Simulation summary

TASK gives V_O near the a-HfO₂/a-In₃GaZn₂O₈ interface (within a-HfO₂, 3.4 Å beyond interface 2, first shell of 4 Hf) (remark: one site in one model; shallow levels aren't counted; a lower structure may be missing) a charge state stable throughout the band gap of amorphous In₃GaZn₂O₈ of 2 e.
B3LYP-D4/C-PCM with 12 explicit outer waters predicts that SnCl₅(H₂O)⁻ (aq) (singlet state, octahedral geometry) has a mean bond length ⟨Sn–Cl⟩ of 2.469 Å, an average Sn–OH₂ bond length of 2.161 Å, a number of solute–H···OH₂ hydrogen bonds to the outer waters of 2 and a count of accepted hydrogen bonds from outer-sphere water of 4.